[MS-B86bl] BaPdGe3 (space group I4mm): formation energy = -0.63 eV per atom
[TM] Cl2 Cs1 I2 K1 Pd1 (space group P2/m, #10): formation energy = -1.32 eV per atom
[optB86b-vdW] ordered TaTe1.5Se0.5 (space group P-3m1, #164) (remark: doubtful: it includes the strain energy of another functional's geometry): formation energy = -0.42 eV per atom
[DFT-LDA] Cu3 W2 Zn1 (space group P4/mmm, #123): formation energy = 0.16 eV per atom
[r2SCAN meta-GGA] Al2 As1 Ga2 N3 (space group Pm, #6): formation energy = -0.70 eV per atom
[r²SCAN+D3(BJ)] Cu4 Mg1 P2 (space group P4_2/mnm, #136): formation energy = -0.27 eV per atom
[MACE-MPA-0 (machine-learned potential)] KO3 (space group P21) (remark: doubtful: it relaxed to a cell whose proportions differ from the given one's by over 8%): formation energy = -0.82 eV per atom [measured: KO3 (I4/mcm): formation enthalpy -260.2 kJ/mol (298 K)]
[MACE-MPA-0 (machine-learned potential)] As1 Ca2 Li1 O1 (space group P4/mmm, #123): formation energy = -1.83 eV per atom
[MACE-MPA-0 (machine-learned potential)] Ta2WMoC4 (space group Pmm2): formation energy = -0.20 eV per atom
[r2SCAN meta-GGA] B2 C2 Nb3 Ta1 (space group Cm, #8): formation energy = -0.38 eV per atom
[DFT (PBEsol)] Ge1 Ti1 V1 (space group P-62m, #189): formation energy = -0.53 eV per atom
[r2SCAN meta-GGA] ordered Hg0.5Zn0.5S (space group Pmn2_1, #31): formation energy = -0.60 eV per atom
[DFT-LDA] Mg1 O3 Zn2 (space group Imm2, #44) (remark: doubtful: it includes the strain energy of another functional's geometry): formation energy = -2.09 eV per atom
[HSE06 hybrid DFT] Co1 Sb1 Te1 (space group P2_13, #198): formation energy = -0.19 eV per atom
[WC] C3 Nb2 V1 (space group P-3m1, #164): formation energy = -0.56 eV per atom
[PET-OMAD-S (machine-learned potential)] ordered Si0.4375Ge0.5625 (space group P3m1, #156): formation energy = 0.02 eV per atom
[PET-OMat-S (machine-learned potential)] YAlSi (space group P4/nmm): formation energy = -0.53 eV per atom
[DFT-LDA] Cd1 Na2 Se4 Sn1 (space group I-4, #82) (remark: doubtful: it includes the strain energy of another functional's geometry): formation energy = -0.67 eV per atom
[SevenNet-l3i5 (machine-learned potential)] Br3 Cl2 Cs2 I1 Sn2 (space group Amm2, #38) (remark: doubtful): formation energy = -1.34 eV per atom
[r2SCAN meta-GGA] Ge1 In2 N4 Zn1 (space group Pm, #6): formation energy = -0.10 eV per atom
[mBEEF] B2 Ga1 In1 P4 (space group Amm2, #38): formation energy = -0.08 eV per atom
[SCAN] Mo1 Se4 Ta1 (space group P-6m2, #187) (remark: doubtful: it includes the strain energy of another functional's geometry): formation energy = -0.76 eV per atom
[LAK] Br2 Hf1 I4 Na2 (space group C2/m, #12) (remark: doubtful: it includes the strain energy of another functional's geometry): formation energy = -1.50 eV per atom
[DFT (PBEsol)] SnSi5 (space group P2/m): formation energy = 0.08 eV per atom
[r²SCAN+rVV10] Cd1 In4 Mg1 O8 (space group F-43m, #216): formation energy = -1.96 eV per atom
[r²SCAN+D3(BJ)] Sb3InSe2S2Te2 (space group Cm): formation energy = -0.35 eV per atom
[r²SCAN+SOC] Ag5 Ir2 (space group C2/m, #12): formation energy = 0.33 eV per atom
[r2SCAN meta-GGA] Al3 Cu3 Rh2 (space group P-62m, #189): formation energy = -0.50 eV per atom
[r²SCAN+D3(BJ)] Bi2 Br1 La1 O4 (space group P4/mmm, #123): formation energy = -2.20 eV per atom
[r²SCAN+D3(BJ)] Cs1 Na1 Se1 (space group P-6m2, #187): formation energy = -1.25 eV per atom
[LAK] Ca3 Cl1 I2 In3 S3 (space group Cm, #8) (remark: doubtful: it includes the strain energy of another functional's geometry): formation energy = -1.63 eV per atom
[PBEsol+D3] Al3 Bi2 Ga1 P2 (space group R3m, #160): formation energy = -0.07 eV per atom